RPBE on r²SCAN geometries run on hexagonal Ti (space group P63/mmc), calcium on a titanium site at an I2-type (0001) stacking fault (remark: not checked against measurements) finished: segregation energy at the site closest to the fault plane (negative = bound) = -0.150 eV
RPBE on rescaled r²SCAN geometries (VASP) run on cubic Au (space group Fm-3m), Cu_Au at the (111) CTB (remark: not checked against measurements) finished: segregation energy at the site closest to the fault plane (negative = bound) = 0.012 eV, minimum segregation energy among sites near the fault, negative if attractive = 0.008 eV